Computed values

Crystal, Space group, Functional, Result
Y3In, Pm-3m, DFT-r2SCAN, site moments (Y) 0.41 μB; site moments (In) -0.09 μB
IrRh₃Sr₂, R3̄m, DFT-r2SCAN, site moments (Rh) 0.20 μB; site moments (Ir) 0.34 μB
CoRh4Zn2Ge, P4/mmm, DFT-r2SCAN, site moments (Co) 2.36 μB; site moments (Rh) 0.30 μB
Ag2MnBr6, Pnnm, r2SCAN+U+rVV10, site moments (Ag) -0.27 μB; site moments (Mn) 4.41 μB
LiAm(CN2)2, P21/m, DFT-r2SCAN, site moments (Am) 5.61 μB
Br₅K₂U, Pnma, r2SCAN+U, site moments (U) 2.80 μB
FeLi₂O₁₀Si₄, P1̄, r2SCAN+U, site moments (Fe) 3.37 μB
Cs₃Pu₃S₈Sb, R3̄m, r2SCAN+rVV10, site moments (Pu) 4.51 μB
AlHfMn₂, Fm3̄m, DFT-r2SCAN, site moments (Mn) 3.16 μB; site moments (Hf) -0.47 μB; site moments (Al) -0.12 μB
Ba₃MnN₄, Pbca, DFT-r2SCAN, site moments (Mn) 0.78 μB
Cl₆RuV, P31m, r2SCAN+U+rVV10, site moments (Ru) -0.76 μB; site moments (V) 1.81 μB
Cu₂C₂N₃H₂Cl₂, Imma, DFT-r2SCAN, site moments (Cl) 0.07 μB
Cl₆Fr₂GdNa, Fm3̄m, r2SCAN+rVV10, site moments (Gd) 6.94 μB
AgF₆NiRu, P3̄1c, r2SCAN+U, site moments (Ni) 1.75 μB; site moments (Ru) 0.66 μB; site moments (F) 0.04 μB
IrO₆PdRh, P3̄1c, DFT-r2SCAN, site moments (Pd) -0.24 μB; site moments (Rh) 0.35 μB; site moments (Ir) 0.62 μB; site moments (O) 0.15 μB
Li₂S₆TiV₂, C2/m, DFT-r2SCAN, site moments (Ti) 0.22 μB; site moments (V) 1.66 μB
FeNa₂S₄Sn, I4̄, r2SCAN+rVV10, site moments (Fe) 3.31 μB; site moments (S) 0.06 μB
I₅K₂U, Pnma, r2SCAN+U, site moments (U) 2.88 μB
TlV2Cl6, C2/m, r2SCAN+U+rVV10, site moments (V) 2.16 μB
AmFeO₃, Pnma, r2SCAN+U, site moments (Am) 5.43 μB
CaY3Ru, C2/m, DFT-r2SCAN, site moments (Ca) 0.10 μB
IrTe₂Y₆, P6̄2m, r2SCAN+rVV10, site moments (Ir) 0.04 μB
V4SbSe8, I-4m2, DFT-r2SCAN, site moments (V) 1.83 μB; site moments (Sb) 0.04 μB
CrFe₂Ni, I4̄m2, DFT-r2SCAN, site moments (Cr) -2.59 μB; site moments (Ni) 0.42 μB
thiospinel CuNi₂S₄, -, DFT-r2SCAN, site moments (Cu) -0.04 μB; site moments (Ni) 0.51 μB
Cl₆InPuSn, P4₂nm, r2SCAN+U, site moments (Pu) 4.73 μB
AsCrPd, P6̄2m, DFT-r2SCAN, site moments (Cr) 3.05 μB; site moments (Pd) -0.06 μB
AuGdZn₂, Cmcm, DFT-r2SCAN, site moments (Gd) 7.17 μB
AlB₃Fe₁₀, Fm3̄m, DFT-r2SCAN, site moments (Al) -0.11 μB; site moments (B) -0.22 μB
F₆IrNaNi, P3̄1c, r2SCAN+U, site moments (Ni) 1.75 μB; site moments (F) 0.03 μB
PuO₂(O₂)·4H₂O, C2/c, r2SCAN+rVV10, site moments (Pu) 1.67 μB
NaLi2MnBr6, P1, r2SCAN+U+rVV10, site moments (Mn) 4.05 μB